Simulation summary

Task: estimate the r²SCAN result for tau-Mo2Co21B6.
Answer: site moments (Mo) -0.13 μB and site moments (B) -0.07 μB

Q: What does r2SCAN+rVV10 shifted to the HSE06 gap give for monoclinic C4H18B10N2 (C2/c)?
A: The refractive index at long wavelengths is 1.87, the electronic permittivity is 3.50, the refractive index at 589 nm is 1.93, the birefringence at long wavelengths is 0.366, the birefringence at 589 nm is 0.440 and the Abbe number is 19.

Task: estimate the r2SCAN+U result for monoclinic KNaV4O9·2H2O (C2/c).
Answer: Curie Weiss temperature 16 K

Q: What does r2SCAN+rVV10 shifted to the HSE06 gap give for C18H18N2 (P-1)?
A: The refractive index at 589 nm (at 44° from c) is 1.63, the refractive index at 589 nm (at 30° from a) is 1.85 and the refractive index at 589 nm (at 49° from b) is 2.17.

Q: What does r²SCAN give for L11 CoPt?
A: The mean interband ε2 from 800 to 2500 nm is 40.

Task: estimate the r²SCAN result for tetragonal Li2PbCl4 (I-42d).
Answer: formation energy -1.75 eV per atom

Task: estimate the r²SCAN result for ZrTi2Al3 (Cmmm).
Answer: resistivity times mean free path along worst axis 24.4 ×10⁻¹⁶ Ω m²

Task: estimate the r²SCAN result for monoclinic MgZr2F10 (C2/c).
Answer: mean Bader charge (Mg) 1.81 e, mean Bader charge (Zr) 2.91 e and mean Bader charge (F) -0.76 e

Q: What does HSE06 give for triclinic Dy2Co(SO4)2(TeO3)2 (P-1) (remark: 4f moments left out)?
A: The sizes of the largest moments within atomic spheres (Co) is 2.63 μB.

Q: What does r²SCAN give for triclinic La4Pd7Au (P-1)?
A: The resistivity times mean free path along worst axis is 48.3 ×10⁻¹⁶ Ω m².

Task: estimate the r²SCAN result for orthorhombic LaRuIn4 (Cmcm).
Answer: electrons per atom (filled shells, In 5s) 1.1, band centre from the Fermi level (filled shells, In 5s) -5.44 eV, electrons per atom (filled shells, In 5p) 1.9 and band centre from the Fermi level (filled shells, In 5p) -2.79 eV

Task: estimate the r²SCAN result for orthorhombic CrRh4Zn3 (Pmmm).
Answer: formation energy -0.37 eV per atom